Computed values

Calculations on a Hf atom (bonded to 5 O at 2.02 to 2.56 Å and 1 N at 2.29 Å; 2.6 Å into the amorphous HfO2 from the electrode's outer plane) in a stack of amorphous HfO2 layer between (001)-oriented TaN electrodes with an additional 4.8 oxygen atoms per square nanometre with PBEsol ΔSCF on r²SCAN geometries (remark: atoms' shifts narrowly missed their lab check; one small model of the interface; the stack has a lower, rebuilt form; a final state screened by an electron from the metal, up to 1 eV under the poorly screened one; the oxide's binding energies are probably too high) yield a difference of the Hf 4f binding energy from that of gaseous HfF4 (the solid's counted from the Fermi level, and the gas's from the vacuum level) of -8.18 eV.